[r2SCAN] Al7P4Sb3 (R3, No. 146), neutral V_Sb, 42-atom cell: net spin moment of the cell = 1 μB, largest spin moment on one atom = 0.124 μB
[r2SCAN] SrLaZn2Si2(11-20) surface (P-3m1, No. 164), 10.5 Å film: mean distance to the nearest neighbour = 2.660 Å, distance between the film's outermost nuclei = 8.699 Å, shortest distance between two atoms = 2.347 Å
[HISS] ZrSbSe (C2/m, No. 12), Ge_Sb, 1 in 10: density of states within about 0.4 eV of the Fermi level = 0.169 states/eV per atom
[r2SCAN] Pd2CdIn5 (Amm2, No. 38) (remark: doubtful: the cell and its end members may not have kept one structure): energy of mixing from PdIn3 and PdCd3 in the Cmcm structure = -7.192 meV/atom
[PET-OMat-S (machine-learned potential)] W3Mo2Ni (Amm2): lowest optical phonon at the zone centre (negative if imaginary) = 72.66 cm⁻¹
[TM] LaYRh4Si4 (Cmmm, No. 65): density of states within about 0.4 eV of the Fermi level = 0.468 states/eV per atom
[r2SCAN] LaCuO3 (R-3c), As substituting for Cu, 1 in 8: density of states within about 0.4 eV of the Fermi level = 0.260 states/eV per atom
[r2SCAN] La5TlSeS3 (Cm, No. 8): volume = 28.1 Å³ per atom
[HSE06] VZn5Pt3 (Imm2, No. 44): volume = 14.5 Å³ per atom
[r²SCAN+SOC] MgAg3ZnGa(100) surface (P2_1/m, No. 11), 14.8 Å film: work function = 4.11 eV
[MACE-MPA-0 (machine-learned potential)] cadmium diarsenide (I4_122, No. 98), Re_Cd, 1 in 8: substitution energy = 2.80 eV
[HSE06] K2NaMnCl6 (I4/m, No. 87), neutral Cl_i, 30-atom cell, from the pure elements (remark: doubtful: it includes the strain energy of another functional's geometry): defect formation energy = 1.64 eV
[r2SCAN] In3Ga2AlSb6 (P2, No. 3), Ge_Ga, 1 in 4: lattice constant a = 6.382 Å, lattice constant b = 6.395 Å, lattice constant c = 10.04 Å, mean distance from the doped site to its 4 nearest neighbours = 2.748 Å, change in volume per atom = 1.253 %
[rVV10] bismuth selenoiodide (P2_1/m, No. 11), 2D slab, 2 layers: mean electron mass = 0.19 electron masses
[r²SCAN+SOC] NbCu2 (P6/mmm), (11-20) surface, 8.5 Å film: density of states within about 0.2 eV of the Fermi level = 0.830 states/eV per atom
[PBEsol] NiAgIn2(010) surface (Imm2, No. 44), 4.3 Å film (remark: doubtful: the cells may differ in a second way, such as a distortion that only some of them made, so their differences needn't come from the stated change): surface energy = 0.98 J/m²
[r2SCAN] In3AlP3As (R3m, No. 160), Ge_As (next to 4 In), 1 in 6: lattice constant a = 4.125 Å, lattice constant c = 81.48 Å, mean distance from the doped site to its 4 nearest neighbours = 2.585 Å, change in volume per atom = 0.017 %
[r2SCAN] La3Pt2Ge4 (C2/m): volume = 23.2 Å³ per atom
[PBEsol] Na2CuCl3 (I4/mmm, No. 139): volume = 19.6 Å³ per atom
[v2-sregTM] HfTiSb (P4/nmm, No. 129), neutral Hf_Sb, 24-atom cell: density of states within about 0.4 eV of the Fermi level = 0.805 states/eV per atom
[PET-OMat-S (machine-learned potential)] tristrontium dibismuthide (R-3, No. 148): shear modulus (Hill average) = 15.14 GPa, Young's modulus (Hill average) = 37.81 GPa, elastic constant C11 = 49.36 GPa, elastic constant C12 = 19.07 GPa, elastic constant C13 = 13.27 GPa, elastic constant C33 = 38.48 GPa
[r2SCAN] VWGe4 (P4/mmm), (110) surface, 6.9 Å film: mean distance to the nearest neighbour = 2.605 Å, distance between the film's outermost nuclei = 4.905 Å, shortest distance between two atoms = 2.543 Å
[HSE06] Rh3Co7(110) surface (Amm2, No. 38), 7.8 Å film: net moment = 1.68 μB per atom
[PBEsol] TiPd9Al2 (P4/mmm, No. 123), Ag_Pd (site 3 of 4), 1 in 36: density of states within about 0.4 eV of the Fermi level = 0.578 states/eV per atom
[HSE06] In3GaSb2As2 (Amm2): mean electron mass = 0.03 electron masses
[LDA] Ag2SnS2Se(100) surface (Cmc2_1, No. 36), 12.2 Å film (remark: doubtful: it includes the strain energy of another functional's geometry): surface energy = 0.30 J/m²
[PBEsol] Li2CaPbCl6 (R3, No. 146), neutral Pb_Li (site 2 of 2), 30-atom cell: net spin moment of the cell = 1 μB, largest spin moment on one atom = 0.239 μB
[LDA] RuZn3(100) surface (I4/mmm, No. 139), 5.6 Å film: work function = 4.30 eV
[LDA] Mn2Ga2Se5 (P-3m1), sheet, 1 layer (remark: not the ground state; doubtful): spin polarisation near the Fermi level = -4.75 %
[PBEsol] TaMoRu3Pt3 (P-6m2, No. 187), Pd_Pt, 1 in 9: substitution energy = 0.48 eV
[optB88-vdW] Nb4Co3Ni3Al2 (Pm): density of states within about 0.4 eV of the Fermi level = 1.208 states/eV per atom
[r2SCAN] GaIn5P3Sb3 (Pmm2): shear modulus (Hill average) = 29.63 GPa, Young's modulus (Hill average) = 75.43 GPa, Poisson's ratio (Hill average) = 0.273, Vickers hardness (empirical estimate) = 4.474 GPa, longitudinal speed of sound in a polycrystal = 4.261 km/s, transverse speed of sound in a polycrystal = 2.381 km/s